We ran harmonic transition-state theory on r2SCAN+rVV10//rev-vdW-DF2 on the MoOCl4* + H* → MoOCl3* + HCl* step on Si-terminated Mo3Si(110) bearing a H precoverage of 14.8 atoms per nm² (surface cell area 1.35 nm²) (remark: the same calculation in rev-vdW-DF2 missed its lab check on clean surfaces' barriers; the layer rearranges into a higher form than its reference, and a lower one may exist; it may split as it lands; the barrier may be too high, as the path starts above the reactants' lowest state; the barrier may be too low, as DFT didn't follow the whole path; may be too fast, as any rise to the separated fragments isn't counted) and found that its log10(kf/s⁻¹) at 200 °C, per site at unit coverages is -7.8, its log10(kf/s⁻¹) at 300 °C, per site at unit coverages is -4.0 and its log10(kf/s⁻¹) at 400 °C, per site at unit coverages is -1.3.

We ran LAK on r2SCAN geometries on heavily vanadium-doped 3C-SiC (F-43m, doping concentration 3.0×10²¹ cm⁻³, 6.25% Si-site substitution) (periodic dopant array, charge state q = 0, cell fixed to the undoped r2SCAN lattice, local symmetry -42m, no SOC) (remark: not checked against measurements; another form is close in energy, and other methods may prefer it) and found that its majority-spin VB edge shift (doped − undoped), lowest split level is -0.251 eV, its spectral weight w of the lowest-lying sublevel of the majority-spin valence-band edge is 57 %, its shift of the second-lowest majority-spin VBM-derived level upon doping is -0.200 eV and its majority-spin spectral weight of the second-lowest level of the split valence band edge is 30 %.

When an isolated Au adatom on monolayer WS2 under 1.5% biaxial tensile strain is calculated with r2SCAN+rVV10, the minimum adatom–S distance in the ground-state adsorption geometry is 2.32 Å, the elevation above the unadsorbed surface's outermost atom at the energetically lowest site is 2.28 Å, the Bader charge at the most stable site is -0.08 e and the adatom local spin magnetic moment, magnitude, by Hirshfeld analysis at the energetically most favorable site is 0.68 Bohr magnetons.

We ran HSE06 on r2SCAN+rVV10 geometries on HfO2:La (Pca2₁, La on 12.5% of cation sites, 3.12% of O sites vacant for charge balance), dopants filling adjacent (010) cation planes in turn (homogeneous switching, Pca2_1 → Pbcm → Pca2_1 with O crossing the cation planes, stress-free Hf28La4O62 cell) (remark: includes an atom's hop to another site) and found that its calculated E_gap (at the transition state) is 4.9 eV.

We ran DD-PBE0 on HSE06 geometries on Ni substituting for B in boron nitride in F-43m (charge 0, spin 3/2, about Td symmetry, nucleus: B with 4 N at 1.56 Å, 3.61 Å from the atom with the most spin, mean of 6 alike) and found that its ¹¹B isotropic HFCC is -0.14 MHz, its ¹¹B anisotropic hyperfine constant b (A∥ = a + 2b) is 0.48 MHz, its e²qQ/h for ¹¹B is -0.04 MHz and its ∫(ρ↑ − ρ↓) dV over the atom's Voronoi cell is 0.000 electrons.

We ran r2SCAN ΔSCF on HSE06 geometries on an O atom (bonded to 2 Ga at 1.91 Å and 1 Sn at 2.02 Å; bonded to the added Sn; 4.0 Å into the amorphous InGaZnO4 from the interface) at Sn on Ga's site with added F (charge 0; 5.0 Å into the amorphous InGaZnO4 from the interface) in a stack of amorphous SiO2 on amorphous InGaZnO4 (model 2) (remark: atoms' shifts narrowly missed their lab check; one small model of the interface) and found that its O 1s BE shift vs. the same atom without the defect is 0.13 eV.

We ran HSE06-D3//r2SCAN+rVV10 on adsorbed dimethylamine on an adsorbate-free GaSb(110) surface (non-dissociative adsorption, θ = 0.63 nm⁻²) (remark: the same calculation in r2SCAN+rVV10 missed its lab check) and found that its electronic adsorption energy ΔE_ads, exothermic negative is -1.46 eV.

When Mn substituting for Y in cubic yttrium sesquioxide in Ia-3 (Y site with O coordination number 6 and average bond distance 2.28 Å, supercell moment 4 μB for charge 0, 5 μB for charge -1) is calculated with DFT-HSE06, the acceptor level (1-/0) above Ev is 2.70 eV and the acceptor level (1-/0) below Ec is 2.96 eV.

We ran harmonic transition-state theory on RPBE//rev-vdW-DF2 on the reaction Ti(CH3)Cl3* + AlCl3* → Ti(CH3)Cl2* + AlCl4* on the Al-terminated Al3Ti(110) surface (remark: further bonds break past the saddle) and found that its log10(kf/s⁻¹) at 200 °C, per site at unit coverages is 2.5, its log10(kf/s⁻¹) at 300 °C, per site at unit coverages is 4.3, its log10(kf/s⁻¹) at 400 °C, per site at unit coverages is 5.6 and its common logarithm of the rate constant of the back reaction in s⁻¹ per site, at 300 °C and unit coverages is 10.2.

When the band of the bend of OH bonded to two Al (mixed with the rock of CH3 bonded to Si; the lower in wavenumber of 2 such; 6 modes per cell) at the reacting site before the step O-SiMe3* + TiCl4 → O-TiCl3* + SiMe3Cl (earlier: SiMe3(NMe2) binds at O-H and loses NMe2 as HNMe2) on hydroxylated α-Al2O3(0001) slab bearing 15.3 bridging OH per square nanometer of surface (cell area 1.4 nm²) is calculated with DFT-PBEsol (remark: not checked against measurements; rough, from few k-points), the absolute IR intensity A per cell (E ∥ surface, both directions summed) is 1400 km/mol.

We ran r2SCAN on HSE06 geometries on the Y-P pair (Y_Hf–P_Si) in zircon-type hafnium(IV) silicate (charge +1, spin 1/2, about Cs symmetry, nucleus: P with 4 O at 1.53 to 1.54 Å, part of the defect, 5.28 Å from the atom with the most spin) (remark: the isotropic part lacks core polarization) and found that its A_iso(³¹P) is -0.18 MHz and its ³¹P anisotropic hyperfine coupling constant b (A∥ = a + 2b) is 0.11 MHz.

We ran DFT-r2SCAN on an O atom (bonded to 2 Ga and 1 Zn; 3.41 Å from the defect) at an O vacancy (charge 0; the missing O was bonded to 2 Ga and 1 Zn; nearest metals Ga at 1.6 Å, Ga at 1.6 Å, Zn at 2.3 Å, Ga at 2.9 Å and Ga at 3.2 Å) in a-Ga-Zn-O (cation ratio Ga:Zn = 5:1) (remark: such values missed their lab check; a learned potential made the glass) and found that its C_Q(¹⁷O) is 5.98 MHz and its quadrupolar asymmetry parameter ηQ is 0.17.